First-principles data

compound, case, theory, remark, result
unsupported (101) nanosheet comprising 4 cationic layers of orthorhombic Pca21-ZrO₂, "bare slab, polar direction along c", one-shot HSE06 on r2SCAN+rVV10 orbitals and geometries, not checked against measurements; includes the effect of the field from its faces' net charge, "excess energy per surface area (mean of both faces, relative to the crystal) 1.620 J/m²; energy relative to the bulk monoclinic (P21/c) phase 999.9 meV per cation"
unsupported (001) nanosheet comprising 6 cationic layers of orthorhombic Pca21-HfO₂, "polar axis along c, 1×2 cell, OH⁻ added to the positive face and H⁺ to the negative face, 1 of each per 52 Å² cell", r2SCAN+rVV10, not checked against measurements; includes the effect of the field from its faces' net charge, "excess energy per surface area (mean of both faces, relative to the crystal and free H2O at 0 K) 1.906 J/m²; energy relative to the bulk monoclinic (P21/c) phase and free H2O at 0 K 564.2 meV per cation"
unsupported (110) nanosheet comprising 4 cationic layers of t-Hf₀.₅Zr₀.₅O₂ (P42/nmc), "orientation referred to a 3.6 Å × 3.6 Å × 5.2 Å cell, cation planes alternately Hf and Zr, 2 surface O per 26 Å² on each face replaced with 2 F apiece", r2SCAN on r2SCAN+rVV10 geometries, "not checked against measurements; the film left that phase as it relaxed, and what it became depends on the search", "excess energy per surface area (mean of both faces, relative to the crystal and free HF and H2O at 0 K) -1.705 J/m²; energy relative to the bulk monoclinic (P21/c) phase and free HF and H2O at 0 K -583.6 meV per cation; magnitude of the difference between its faces' vacuum levels 0.00 eV"